Crystal  Symmetry  System  Functional  Remark  Average nearest-neighbor distance [Å]  z$_{max}$ − z$_{min}$ of the slab's atomic positions [Å]  Minimum interatomic distance [Å]
Pt3Pd  P63/mmc  (0001) surface, 7.0 Å film  DFT (r2SCAN)  -  2.734  4.840  2.731
NiIn$_2$(100) surface  Fddd, no. 70  7.9 Å film  DFT (r2SCAN)  -  2.569  6.565  2.489
WCrO$_4$(010) surface  Cmmm, no. 65  6.7 Å film  DFT (r2SCAN)  not the ground state  1.940  6.177  1.919
LaIrAs$_2$(11$\bar{2}$0) surface  R$\bar{3}$m, no. 166  8.1 Å film  DFT (r2SCAN)  -  2.579  6.374  2.406
VRh$_3$(0001) surface  P6$_3$/mmc, no. 194  10.7 Å film  DFT (r2SCAN)  -  2.545  8.507  2.495
TiCoAl(001) surface  Cmcm, no. 63  6.0 Å film  DFT (r2SCAN)  -  2.368  4.184  2.309
YFe4Si2  P42/mnm  (100) surface, 10.5 Å film  DFT-PBEsol  -  2.358  10.12  2.242
CdHg$_3$Se$_2$Te$_2$(11$\bar{2}$0) surface  R3m, no. 160  6.7 Å film  DFT (r2SCAN)  -  2.688  5.118  2.600